Compound	Symmetry	Case	Theory	Result
cesium potassium zinc arsenide CsK2Zn3As3	P-62m, No. 189	-	HSEsol	total magnetic moment per atom 0.0 μB/atom
AgPbUCl6	P-3	-	r²SCAN+rVV10	shear modulus G 18 GPa; Young's modulus 47 GPa
potassium nickel oxide KNiO2	C2/m, No. 12	start: r²SCAN	spin-polarised G0W0 from r²SCAN (with PBE+U's spin-orbit coupling added)	r2SCAN+G0W0 band gap with SOC 1.50 eV; conduction band edge spin splitting (r2SCAN+G0W0 with SOC) 0.00 eV; position of the lowest empty d state relative to the CBM from r²SCAN-based G₀W₀ with spin-orbit coupling 0.00 eV
ordered LiC6I0.5Cl0.5	P3, No. 143	-	r²SCAN	volume 14 Å^3/atom
rubidium silver copper iodide RbAgCu2I4	P2, No. 3	-	HSE06	calculated electronic band gap 3.2 eV
barium silver titanium selenide BaAg2TiSe4	Pma2, No. 28	-	HSE06	calculated Eg^dir 2.11 eV
thorium ruthenium silicide Th2RuSi3	Fmmm, No. 69	-	PBE	calculated density 8.72 g/cm3; signed distance to the hull of all other phases (positive above) -28 meV atom⁻¹; atomisation energy per atom 6.32 eV atom⁻¹; D(EF) 0.54 per eV per atom
potassium aluminum titanium oxide KAlTiO4	P6_3, No. 173	-	r²SCAN	calculated density 2.58 g/cm3; signed distance to the hull of all other phases (positive above) 16 meV atom⁻¹; atomisation energy per atom 5.97 eV atom⁻¹
radium titanium molybdenum oxide Ra2TiMoO6	I4/mmm, No. 139	-	r²SCAN+U	total magnetic moment per atom 0.0 μB/atom
Mn5Sb2F30	P-1	-	r²SCAN+U	calculated density 3.92 g/cm3; signed distance to the hull of all other phases (positive above) 14 meV atom⁻¹
tungsten chloride WCl3	R-3, No. 148	-	r²SCAN+U	calculated density 4.68 g/cm3; signed distance to the hull of all other phases (positive above) -134 meV atom⁻¹
BaCd2Sb2	P-3m1	-	r²SCAN	volume 33 Å^3/atom
(NS2F2)(BF4)	Imm2	-	r²SCAN+D4	total magnetic moment per atom 0.0 μB/atom
SrLaCuFeO5	Cc	-	r²SCAN+U	volume 14 Å^3/atom
cobalt manganese sulfide Co2MnS6	Pnnm, No. 58	-	PBE	total magnetic moment per atom 0.1 μB/atom
Th2GeP2	P4/nmm, No. 129	-	r²SCAN	calculated density 8.04 g/cm3; signed distance to the hull of all other phases (positive above) 102 meV atom⁻¹; atomisation energy per atom 5.80 eV atom⁻¹; D(EF) 0.27 per eV per atom